Formula & Space group & Case & Method & Remark & Mean outward shift of the defect site's first shell of neighbours [Å] & Largest shift of a host atom [Å] \\
\hline
BiBaLi & P4/nmm & neutral lithium vacancy, 24-atom cell & DFT-r2SCAN & - & 0.047 & 0.182 \\
Sr3Pd4Sb4 & Immm & neutral Pd vacancy (3-fold site), 33-atom cell & DFT-r2SCAN & - & -0.087 & 0.113 \\
CuMoNb$_2$ & P4/mmm & neutral copper-on-niobium antisite defect, 32-atom cell & DFT-r2SCAN & - & -0.038 & 0.081 \\
ZnCdMgS$_3$ & Cm & neutral sulfur vacancy (next to 2 Cd, 1 Mg and 1 Zn), 36-atom cell & DFT-r2SCAN & - & -0.219 & 0.625 \\
Ti$_2$SbTe$_2$ & R$\bar{3}$m & neutral tellurium vacancy, 35-atom cell & r2SCAN+D3(BJ) & - & 0.301 & 0.319 \\
Au2CuZn4 & R-3m & neutral Cu vacancy, 28-atom cell & DFT-r2SCAN & - & -0.023 & 0.065 \\
Zn$_8$Pd$_4$Y & C2/m & neutral palladium vacancy (site 2 of 2), 26-atom cell & DFT-r2SCAN & - & -0.063 & 0.198 \\
Mn$_6$B$_2$Si & Immm & neutral silicon vacancy (12-fold site), 36-atom cell & DFT-r2SCAN & - & -0.026 & 0.109 \\
SnGe7Se7Te & Pmm2 & neutral Sn-on-Ge antisite (site 4 of 5), 32-atom cell & DFT-r2SCAN & - & 0.072 & 0.096 \\
Al$_4$As$_3$Sb & Amm2 & neutral aluminum vacancy (site 2 of 5), 48-atom cell & DFT-r2SCAN & - & -0.271 & 0.490 \\
NpSi$_3$ & P4/mmm & neutral silicon vacancy (site 2 of 2), 32-atom cell & DFT-PBEsol & - & -0.025 & 0.048 \\
CsK2Cu3Sb2 & R-3m & neutral Cs vacancy, 32-atom cell & DFT-r2SCAN & - & 0.026 & 0.348 \\
SnSc$_3$CN & P$\bar{3}$m1 & neutral scandium vacancy (next to 6 N), 36-atom cell & DFT-r2SCAN & - & 0.182 & 0.187 \\
CoBaKH$_6$ & F$\bar{4}$3m & neutral hydrogen vacancy, 36-atom cell & DFT-r2SCAN & - & 0.049 & 0.115 \\
Sc3TiFe8 & R3m & neutral Sc vacancy (next to 12 Fe, 1 Sc and 3 Ti), 36-atom cell & DFT-r2SCAN & doubtful & -0.023 & 0.117 \\
TiGe$_3$O$_8$ & P2/m & neutral oxygen vacancy (site 3 of 4), 48-atom cell & DFT-HSE06 & - & 0.001 & 0.171 \\
Al$_2$Ga$_6$N$_3$As$_5$ & P1 & neutral gallium vacancy (site 4 of 6), 32-atom cell & DFT-r2SCAN & - & -0.312 & 1.296 \\
VTa$_9$Ge$_6$ & Amm2 & neutral tantalum vacancy (next to 5 Ge, 8 Ta and 2 V), 32-atom cell & DFT-r2SCAN & - & 0.023 & 0.352 \\
ZrAgScS$_4$ & Imma & neutral silver vacancy, 28-atom cell & DFT-r2SCAN & - & -0.038 & 0.091 \\
Zn3GeTe2F6 & C2 & neutral F vacancy (site 3 of 3), 36-atom cell & DFT-HSE06 & - & -0.017 & 0.121 \\
Sn$_4$GaMg$_3$ & Pmmm & neutral tin-on-gallium antisite defect, 32-atom cell & DFT-r2SCAN & - & 0.069 & 0.155 \\
TeBr$_4$ & P$\bar{1}$ & neutral tellurium vacancy, 30-atom cell & rVV10 & - & -0.130 & 2.327 \\
Al$_{10}$CuIrW$_4$ & P4/mmm & neutral copper-on-tungsten antisite defect (site 2 of 3), 32-atom cell & DFT-r2SCAN & - & -0.027 & 0.102 \\
Ni$_4$Pt$_5$Fe$_4$ & P$\bar{1}$ & neutral iron-on-platinum antisite defect (next to 4 Fe and 8 Pt), 26-atom cell & DFT-r2SCAN & - & -0.026 & 0.042 \\